Computed values

laitakarite (Bi4Se3), +2.4% uniaxial deformation along [0001], cell otherwise fixed by PET-OMat-S+D3(BJ) (machine-learned potential) -> energy relative to the unstrained structure 2.827 meV per atom, σ_uniaxial (tensile > 0) 1.275 GPa
Ag6GeSO8 (space group I4_1/amd, No. 141), +4.5% shear deformation between [100] and [001] by r2SCAN -> energy relative to the unstrained structure 2.360 meV per atom, shearing stress 1.217 GPa
KGdTe2 (space group R-3m), +1% uniaxial strain along [1-100] by SevenNet-0 (machine-learned potential) -> energy relative to the unstrained structure 0.360 meV per atom, σ_uniaxial (tensile > 0) 0.319 GPa
SnS2, two-dimensional structure, biaxial in-plane strain ε = +1% by r2SCAN -> energy relative to the unstrained structure 2.220 meV per atom, mean in-plane stress (σxx + σyy)/2 (negative in compression) 0.948 N/m
Pd5Ag2Cu2Sn3 (space group Imm2, No. 44), [001] axis strained uniaxially by -1.2% by PET-OMat-S (machine-learned potential) -> energy relative to the unstrained structure 0.448 meV per atom, σ_uniaxial (tensile > 0) -0.694 GPa
Ge2SeTe, sheet, +3% uniaxial strain along a shortest lattice vector, other dimensions held by PET-MAD-S 1.6 (machine-learned potential) (remark: doubtful: it relaxed to a cell whose proportions differ from the given one's by over 8%) -> energy relative to the unstrained structure 5.506 meV per atom, uniaxial membrane stress (negative in compression) 1.179 N/m
Ba2Zn2GeSn (space group P-6m2, No. 187), [0001] axis strained uniaxially by -3% by PBEsol (remark: doubtful) -> energy relative to the unstrained structure 4.581 meV per atom
Sb4S3Se2Te (space group P3m1), +1.5% uniaxial strain along [1-100] by MACE-MPA-0+D3(BJ) (machine-learned potential) -> energy relative to the unstrained structure 0.689 meV per atom, σ_uniaxial (tensile > 0) 0.554 GPa
ScHfNO2 (space group I2_12_12_1, No. 24), (001)-plane biaxial strain: +2%, cell clamped out of plane by MACE-MPA-0 (machine-learned potential) -> energy relative to the unstrained structure 14.38 meV per atom, average in-plane normal stress (+ tensile, − compressive) 8.913 GPa
Yb2AgAuIn4 (space group Amm2, No. 38), +3% uniaxial deformation along [010], cell otherwise fixed by r2SCAN -> energy relative to the unstrained structure 6.885 meV per atom, σ_uniaxial (tensile > 0) 3.132 GPa
Fe5PdNi6 (space group Cmmm, No. 65), [100] axis strained uniaxially by -1.5% by MACE-MPA-0 (machine-learned potential) -> energy relative to the unstrained structure 1.020 meV per atom, σ_uniaxial (tensile > 0) -1.805 GPa
α-PbO (space group P4/nmm), -1% uniaxial strain along [100] by rVV10 -> energy relative to the unstrained structure 0.025 meV per atom, σ_uniaxial (tensile > 0) -0.031 GPa
Co6AlGa (space group P4/mmm, No. 123), (110) plane strained biaxially by +1.5% by CHGNet 0.3.0 (machine-learned potential) (remark: doubtful: it relaxed to a cell whose proportions differ from the given one's by over 8%) -> energy relative to the unstrained structure 4.030 meV per atom, average in-plane normal stress (+ tensile, − compressive) 3.815 GPa
In2TiF6 (space group P-3m1, No. 164), [1-100] axis strained uniaxially by +2.4% by WC -> energy relative to the unstrained structure 0.357 meV per atom, σ_uniaxial (tensile > 0) 0.354 GPa
Ga4Al3P3Sb4 (space group R3m, No. 160), (0001) plane strained biaxially by +0.8% by PBEsol -> energy relative to the unstrained structure 1.222 meV per atom, average in-plane normal stress (+ tensile, − compressive) 1.038 GPa
YZnSn (space group P6_3/mmc, No. 194), (0001) plane strained biaxially by -0.5% by r2SCAN+D3(BJ) (remark: doubtful) -> energy relative to the unstrained structure 0.460 meV per atom
Ba6Se4S (space group C2/m, No. 12), (100)-plane biaxial strain: +2%, cell clamped out of plane by PET-OMat-S (machine-learned potential) -> energy relative to the unstrained structure 6.493 meV per atom, average in-plane normal stress (+ tensile, − compressive) 1.258 GPa
ZrHfSe2Te2 (space group P2/m), -1.5% uniaxial strain along [100] by vdW-DF3-opt1 -> energy relative to the unstrained structure 0.833 meV per atom, σ_uniaxial (tensile > 0) -0.605 GPa
InGa4P4Sb (space group Imm2, No. 44), (001) plane strained biaxially by -1% by PBEsol -> energy relative to the unstrained structure 1.769 meV per atom, average in-plane normal stress (+ tensile, − compressive) -1.195 GPa
CdAl2O4 (space group P21/m), +2% biaxial strain in the (001) plane by PET-MAD-S 1.6 (machine-learned potential) -> energy relative to the unstrained structure 6.749 meV per atom, average in-plane normal stress (+ tensile, − compressive) 5.688 GPa
Cd3Zn3Se5Te (space group P3m1, No. 156), (0001)-plane biaxial strain: +1.6%, cell clamped out of plane by r2SCAN -> energy relative to the unstrained structure 4.523 meV per atom, average in-plane normal stress (+ tensile, − compressive) 1.806 GPa
YMn3Ga9 (space group C2/m), +3% uniaxial strain along [001], other dimensions held by PET-OMat-S (machine-learned potential) -> energy relative to the unstrained structure 5.388 meV per atom, σ_uniaxial (tensile > 0) 3.492 GPa
V3Co (space group Pm-3n), +2% biaxial strain in the (110) plane by PET-OMat-S (machine-learned potential) -> energy relative to the unstrained structure 10.28 meV per atom, average in-plane normal stress (+ tensile, − compressive) 6.510 GPa
V2OH2F2 (space group C2/c, No. 15), +2.4% shear deformation between [010] and [001] by MACE-MPA-0 (machine-learned potential) -> energy relative to the unstrained structure 0.536 meV per atom, shearing stress 0.887 GPa